## Al_Si near the interface of SiO2 with the polar (0001) and (000-1) faces of 4H-SiC, 4H-SiC(0001) Si-face/SiO2, interface no. 1, 5.9 Å on the semiconductor side
TASK results
remark: one site in one model; the same calculation in HSE06 missed its lab check
defect level (0/-1) above E_V of 4H-SiC: 0.24 eV